Calculated properties

## monoclinic KNa3Ga4Te8(111) surface in P21, No. 4, against: water
r2SCAN+rVV10 results
remark: from the mean of two faces 1.1 eV apart; about 0.5 eV more on a face of like energy
semilocal ionisation energy: 5.28 eV
semilocal electron affinity: 3.22 eV

## trigonal MgZn2N2 in P-3m1, No. 164, Cu at an interstitial site
DFT (r2SCAN) results
remark: may include the filling of a band
binding energy of one added Cu atom: -3.39 eV

## K2HgSe2 in C2/m
r2SCAN+rVV10 results
mean surface energy of the equilibrium shape: 0.25 J/m²
share of the equilibrium shape on its main form of face: 33 %
flatness of the equilibrium shape: 1.19
elongation of the equilibrium shape: 1.06
sphericity of the equilibrium shape: 0.88
formation energy of a 5 nm particle: -0.906 eV per atom

## tetragonal Li4ZnGa2SnO8 in P43212, No. 96
r2SCAN+rVV10 results
volume: 9.3 Å³ per atom

## PbV2O7 in P-31c, element: O
r2SCAN+U results
energy of a vacancy of O in a face: 0.99 eV

## tetragonal CaNd4Sb4Te in I4/mmm, No. 139, H at an interstitial site
DFT (r2SCAN) results
remark: 4f moments left out
change of the cell's net moment with one H atom added: 0.00 μB

## beta′-CuZn(110) surface
the study of adsorption in HSE06+D4 (starting from r2SCAN's structures) results
adsorption energy of H by HSE06+D4: -0.21 eV
adsorption energy of CO by HSE06+D4: -0.62 eV
adsorption energy of H less that of CO by HSE06+D4: 0.41 eV

## orthorhombic ordered GeTe0.25Se0.75 in Pmn21, No. 31
r2SCAN+rVV10 results
volume: 24.2 Å³ per atom